1. clean Mo(110), ordered monolayer of the alkyne C14H26 (R-C≡CH → RCC* + ½ H2, R = dodecyl), packing density 3.58 molecules/nm², 1 per supercell: rev-vdW-DF2 (remark: not checked against measurements) energy change per molecule on reaction of the gas with the uncoated surface (negative if energy is released) -4.40 eV, ΔE_rxn per unit area (vs uncoated surface + gas, negative if exothermic) -15.7 eV/nm², bare-surface work function Φ_0 4.82 eV
2. HF adsorbed on bare Si(111), with adatoms and rest atoms (2×2), coverage 0.65 per nm², intact: RPA@PBEsol//r2SCAN+rVV10 (remark: not checked against measurements; at best metastable, as a reacted form is lower in r2SCAN+rVV10) E_ad (negative values indicate attraction to the surface) -0.24 eV
3. freestanding HfO2 membrane with (111) faces and 5 cation layers, derived from the polar oIII polymorph (Pca2_1), [001] polar axis, 1×2 in-plane cell, 1 F⁻ per 90 Å² cell added to the positive side, each paired with one F replacing O on the negative side: one-shot HSE06 on r2SCAN+rVV10 orbitals and geometries (remark: not checked against measurements; the k-mesh can miss a band edge) electron affinity of the P+ face measured from the bulk E_C 1.74 eV, electron affinity from the bulk CBM at the negative polar surface 2.45 eV
4. iPrOH adsorbed on bare TiN(111), ending in Ti, coverage 1.08 per nm², intact: r2SCAN+rVV10 (remark: this method missed its lab check; the slab's magnetism is unchecked; the slab's magnetism is probably much exaggerated; at best metastable, as a reacted form is lower in r2SCAN+rVV10) E_ad (negative values indicate attraction to the surface) -1.27 eV
5. CaF2 [#225], (211) cleavage, C1 (fluorite) crystal structure: r2SCAN (remark: this method missed its lab check; may depend on the slab's thickness; leaves out plastic flow and lattice trapping) minimum Griffith mode-I fracture toughness over crack-front directions 0.418 MPa m^0.5, mode I critical stress intensity factor from the Griffith criterion, maximized over crack-front directions 0.426 MPa m^0.5
6. gaseous RhO3⁺, triplet, cation of: rhodium trioxide: r2SCAN-D4//ωB97X-D3(BJ) (remark: the singlet is spin-contaminated, so the true gap may differ much; a ground state's spin is unsure) ΔE_elec(singlet − triplet) 0.11 eV
7. amorphous In-Ga-Zn oxide (In:Ga:Zn = 2:3:1), In atom (neighbours O at 2.08, 2.11, 2.18, 2.18 and 2.49 Å; nearest metal Ga at 3.20 Å; 5.49 Å from the defect) at an O vacancy (charge +1; the missing O was bonded to 1 In and 2 Ga; nearest metals Ga at 1.8 Å, In at 2.1 Å, Ga at 2.6 Å, Ga at 3.4 Å and Ga at 3.7 Å): LAK on r2SCAN geometries (remark: not checked against measurements; a learned potential made the glass; the isotropic part lacks core polarization; this form is never the stable one in HSE06) isotropic hyperfine constant A_iso of ¹¹⁵In 43.3 MHz, principal value of A(¹¹⁵In) with the smallest magnitude 42.6 MHz, ¹¹⁵In hyperfine interaction along the principal axis of second-strongest coupling 42.7 MHz, ¹¹⁵In hyperfine coupling tensor principal component (largest in magnitude) 44.5 MHz
8. InGaZnO4 in a low-density amorphous state at 5.24 g/cm³, In atom (bonded to 5 O; 3.66 Å from the defect) at interstitial H (charge +1; as a hydroxyl; nearest metals Ga at 2.4 Å, Zn at 2.5 Å, Ga at 2.7 Å, Ga at 3.4 Å and Zn at 3.5 Å): LAK on r2SCAN geometries (remark: such values missed their lab check, which had only other elements; a learned potential made the glass) C_Q (e²qQ/h) of ¹¹⁵In -377 MHz
9. methylated a-SiO2 (SiOCH model) with 2.8 Si-CH3 and 1.4 OH per nm², reaction [C4H9O3P]H* + RuO4 → [C4H9O3P]ORuO2(OH)* at a full inhibitor layer of butylphosphonic acid (bound by BuPO3H2 + OH* → PC4H10O3* + H2O; 0.7 per nm²), 1.45 nm² supercell: optB88-vdW//r2SCAN+rVV10 (remark: not checked against measurements; one patch of a glass that a learned potential made; the slab may have a lower form) apparent barrier (transition state vs. separated reactants) 0.57 eV, activation energy from the adsorbed state 1.06 eV, energy of the adsorbed products relative to the separated reactants -1.30 eV
10. rocksalt MgO, Zr_{Mg} center, ground-state configuration in each charge state: r2SCAN (remark: not checked against measurements) trace of the relaxation volume tensor for q = +2, E_F at the VBM 10.8 Å3, ΔV_rel (q = +2, E_F = E_C) 30.4 Å3, rate of change of the formation energy with equibiaxial tensile strain in (001), charge +2, Fermi level at the top of the valence band -155 meV/%, dE_f/dε (uniaxial stress ∥ [110], tensile ε > 0, q = +2, E_F = E_VBM) -74 meV/%
11. surface reaction Al(CH3)3Cl_ads → Al(CH3)2Cl_ads + CH3_ads at the Al/Ir-terminated (110) surface of IrAl: harmonic transition-state theory on rev-vdW-DF2 (remark: this method missed its lab check on barriers) log10 k_fwd (s⁻¹) at 200 °C 12.0, log10 k_fwd (s⁻¹) at 300 °C 12.1, log10 k_fwd (s⁻¹) at 400 °C 12.2, log10 k_b (s⁻¹ per site, unit coverages) at 300 °C 2.4
12. the reactant complex of the gas-phase abstraction Ru(CH2CHCHCH2)(PhEt) + CH3 → Ru(cyclo[C(CH2CH2)CHCHCHCHCH])(CH2CHCHCH2) + CH4, doublet; PhEt: ethylbenzene: ωB97X-D3(BJ) S_rel (298 K, 1 bar, separated reactants as zero) -106.9 J/(mol K), sum of Hirshfeld atomic charges Σq over the fragment from reactant 1 -0.01 e, spin density summed over the first reactant's atoms 0.02